- La2NiSnO6 (space group P4/mmm), at 3 GPa: LAK net magnetization 0.2 Bohr magnetons per atom
- KSrSb (space group P4/nmm): PET-OMAD-S+D3(BJ) (machine-learned potential) formation energy from the elements -0.7 eV atom⁻¹
- Ba3P2O2Se6 (space group P-3m1): r²SCAN-L calculated bandgap 1.3 eV
- CsICl6 (space group R-3): DFT (PBEsol) volume per atom 31 Å³ per atom
- Hf3Mn2Co2 (space group C2/m): DFT (PBEsol) mass per unit volume 11.42 g/cc, mean nearest-neighbour distance 2.495 Å, cell length a 10.98 Å, lattice constant b 2.992 Å, lattice parameter c 7.324 Å, conventional unit cell angle β 112.6 °
- CuInSi2O6 (space group R3), +1% biaxial strain in the (0001) plane: GW (G₀W₀@r²SCAN) calculated smallest valence-to-conduction band gap at the same k-point 2.298 eV
- Sc6IrCo5 (space group Cmmm), +1.5% uniaxial strain along [001]: HSE12s calculated bandgap 0.0 eV
- C10H10F6ClN2P (space group C2/m): PET-MAD-S 1.6+D3(BJ) (machine-learned potential) formation energy from the elements -0.7 eV atom⁻¹
- CsScMnI6 (space group P312): r2SCAN meta-GGA (remark: doubtful) directional harmonic mean hole mass ⟨1/m_h*⟩⁻¹ 3.140 m_e
- FeV2InN (space group P4/mmm): AM05 net magnetization 0.4 Bohr magnetons per atom
- Nb4Pd3 (space group P6/mmm): DFT (PBEsol) calculated bandgap 0.0 eV
- TiAg3 (space group Fm-3m): PBEsol+DMFT largest long-lived d-shell local moment in the paramagnetic state 0.563 μ_B, largest instantaneous d-electron local moment 1.808 μ_B, quasiparticle mass enhancement 1.408
- CeRhIn (space group P-62m), -0.75% biaxial strain in the (0001) plane: r2SCAN meta-GGA out-of-plane strain ε_⊥ for the (0001) orientation 1.041 %
- Pt3Pd4Sn (space group C2/m): PET-OMat-S (machine-learned potential) bulk modulus B_0 183 GPa
- Sn4Ge4SeSTe6 (space group Pm): DFT (PBEsol) volume per atom 27 Å³ per atom
- FeCo2Ge (space group P4/mmm), -1.6% biaxial strain in the (001) plane: r2SCAN meta-GGA near-Fermi-level density of states (DOS, window half-width ≈ 0.2 eV) 0.319 states/eV per atom, average v_F 5.278 10⁵ m/s, spin polarization around the Fermi energy 10.54 %, maximum local spin moment 2.994 μ_B